{"formula": "Si(100)-(2×1):H with one H bonded to each Si of every dimer", "case": "band of the C-C stretch of CH3 bonded to C (mixed with the symmetric N-C stretch of CH2 bonded to C and N; the 2nd highest in wavenumber of 3 such; one mode per cell) at the reacting site after the step Si-H* + Hf(NEt2)4 → Si-Hf(NEt2)3* + HNEt2, in-plane cell area of 1.2 nm²", "xc": "PBEsol", "remark": "not checked against measurements; the product may have lower forms; rough, from few k-points", "infrared intensity (per cell, summed over both in-plane directions) [km/mol]": 86}
{"formula": "α-cristobalite SiO₂(101) slab bearing 4.9 NH₂ per square nanometer of surface", "case": "band of the N-H stretch of weakly hydrogen-bonded NH2 bonded to Hf and Si (one mode per cell) at the reacting site after the step N-H* + HfCl4 → N-HfCl3* + HCl, in-plane cell area of 1.6 nm²", "xc": "PBEsol", "remark": "not checked against measurements; one of several forms of this termination; the product may have lower forms", "infrared intensity (per cell, field normal to the surface) [km/mol]": 0.2}
{"formula": "OH-terminated monoclinic HfO₂(001) (7.6 bridging OH nm⁻²)", "case": "band of the O-H stretch of hydrogen-bonded OH bonded to two Hf (the higher in wavenumber of 2 such; one mode per cell) at the reacting site after the step O-H* + O-HfCl3* → (O)2HfCl2* + HCl (earlier: HfCl4 binds at O-H and loses Cl as HCl; one surface proton had also moved), in-plane cell area of 1.1 nm²", "xc": "r²SCAN+rVV10", "remark": "not checked against measurements; the product may have lower forms", "infrared intensity (per cell, field normal to the surface) [km/mol]": 3.2}
{"formula": "amorphous InGaZnO4 with 6.9 OH per nm²", "case": "band of the bend of OH bonded to Ga and In (the lower in wavenumber of 2 such; one mode per cell) at the reacting site after the step O-H* + HfCl4 → O-HfCl3* + HCl, 1.2 nm² cell", "xc": "r²SCAN+rVV10", "remark": "not checked against measurements; one small patch, and a learned potential made the glass; the product may have lower forms", "infrared intensity (per cell, field normal to the surface) [km/mol]": 18}